Computed values

LiZn(CO3)(OH) (No. 31), (100)-oriented surface, terminated by LiZn(CO3)(OH) over LiZn(CO3)(OH), from the bulk band edges | r²SCAN | conduction band minimum below the vacuum level 2.3 eV